At the r²SCAN+rVV10 level, C$_{14}$H$_{10}$CuI$_{2}$O$_{5}$ (P$\bar{1}$) shows an energy above hull (E$_{hull}$) of 245 meV/atom, a cohesive energy of 5.04 eV/atom, a crystal density of 2.45 g/cm^3 and a formation enthalpy with spin-orbit coupling of -0.270 eV/atom.
At the DFT (r2SCAN) level, ScRhPdAl (F$\bar{4}$3m) (remark: elastically unstable) shows a crystal density of 7.60 g/cm^3.
According to r²SCAN+rVV10, Fr$_{2}$PtPo$_{2}$ (Immm) has a main component V$_{zz}$ of the EFG tensor at Fr of 17.4 ×10²¹ V/m², an asymmetry parameter of the electric field gradient at Fr of 0.86, a main component V$_{zz}$ of the EFG tensor at Po of -76.8 ×10²¹ V/m² and an asymmetry parameter of the electric field gradient at Po of 0.17.
At the r²SCAN+rVV10 level, ScSnSe$_{3}$ (Cmc2$_{1}$) shows a Bader volume averaged over Sc sites of 10.9 Å^3, a Bader volume averaged over Sn sites of 20.1 Å^3 and a Bader volume averaged over Se sites of 32.7 Å^3.
At the r²SCAN+rVV10 level, K$_{2}$AgRuBr$_{6}$ (R$\bar{3}$m) shows an average K Bader charge of 0.89 e, an average Ag Bader charge of 0.56 e, an average Ru Bader charge of 0.91 e and an average Br Bader charge of -0.54 e.
At the DFT (r2SCAN) level, WFeRhPt (I-4m2) shows a DOS at the Fermi level of 0.41 per eV per atom.
At the DFT (r2SCAN) level, Y$_{3}$AgGeS$_{7}$ (P6$_{3}$) shows an effective mass of electrons of 0.89 m₀.
At the DFT (r2SCAN) level, Mg2RhIrO6 (R3) shows a logarithmic volume derivative of the magnetic moment of 0.05 and an incompressibility K of 206 GPa.
At the r²SCAN+rVV10 shifted to the HSE06 gap level, IO2F (P212121) shows a zero-frequency electronic refractive index of 2.07, a high-frequency dielectric constant of 4.28, a refractive index at a wavelength of 589 nm of 2.14, a long-wavelength birefringence of 0.129, a birefringence at a wavelength of 589 nm of 0.144 and an Abbe number (ν$_{d}$) of 21.
According to DFT (r2SCAN), CsKSnO3 (C2/c) has an energy separation between the two highest valence bands of 0.00 eV.
According to DFT (r2SCAN), ScPdAs (P2$_{1}$/m) has a cell volume per atom of 17.1 Å³/atom.
According to DFT (r2SCAN), NiZr$_{6}$Cl$_{15}$ (Im$\bar{3}$m) has a G of 20.8 GPa, a modulus of elasticity in tension of 51.5 GPa, a Poisson ratio of 0.24, a crystal density of 3.49 g/cm^3, an incompressibility K of 32.8 GPa and an A$_{U}$ of 0.53.
According to r²SCAN+rVV10, Y5Si2Te2 (Cmce) has a m(Si) of -0.04 μ_B.
According to r²SCAN+rVV10, Ba$_{2}$PtSbN (P4/mmm) has an interband part of Im ε(ω) at a photon energy of 3 eV of 7.7 and an interband part of Im ε(ω) at a photon energy of 5 eV of 6.3.
According to r²SCAN+U, Ca$_{2}$NiTe$_{4}$O$_{10}$Cl$_{2}$ (P$\bar{1}$) has a hole eff. mass (3° from a) of 2.2 m₀, a hole eff. mass (7° from ab-plane normal) of 26 m₀ and a m$_{h}$* (12° from b*) of 35 m₀.
At the DFT (r2SCAN) level, Sr2Al3O6F (P-1) shows a formation energy from the elements of -3.45 eV/atom.
According to DFT (r2SCAN), LaIrGa (P6$_{3}$/mmc) has a Bader volume averaged over La sites of 21.5 Å^3, a Bader volume averaged over Ir sites of 28.4 Å^3 and a Bader volume averaged over Ga sites of 17.2 Å^3.
At the r²SCAN+rVV10 level, NpHBr$_{5}$ (C2/c) shows an electron effective mass along [101] of 3.4 m₀.
At the DFT (r2SCAN) level, SrRuSi$_{3}$ (I4mm) shows a formation energy from the elements of -0.45 eV/atom.
According to DFT (r2SCAN), ZnBeSe$_{2}$ (Pmc2$_{1}$) has a dE_g/dP of 59.2 meV/GPa, a calculated band gap volume deformation potential of -4.23 eV, a calculated direct-gap volume deformation potential a$_{V}$ of -4.23 eV and an incompressibility K of 71.5 GPa.
According to DFT (r2SCAN), Hf$_{2}$Ni$_{2}$Be$_{15}$ (R$\bar{3}$m) has a Hf 5d projected DOS at the Fermi level (states/eV per Hf atom) of 0.62 and a Ni 3d projected DOS at the Fermi level (states/eV per Ni atom) of 0.61.
According to DFT (r2SCAN), Mg$_{8}$In (I4/mmm) has an In 5s electron count per atom (filled states) of 1.7, a mean energy of the filled indium 5s states measured from the Fermi level of -5.65 eV, an In 5p electron count per atom (filled states) of 3.8 and a mean energy of the filled indium 5p states measured from the Fermi level of -2.52 eV.
According to DFT (r2SCAN), La$_{3}$CoGe (P2$_{1}$/m) has a DOS at the Fermi level of 0.88 per eV per atom.
At the DFT (r2SCAN) level, Sr$_{8}$Cr$_{3}$N$_{8}$ (C2/m) shows a dE_g/dP of -16.7 meV/GPa, a calculated band gap volume deformation potential of 1.02 eV, a calculated direct-gap volume deformation potential a$_{V}$ of 1.10 eV, a logarithmic volume derivative of the magnetic moment of 1.32 and an incompressibility K of 61.4 GPa.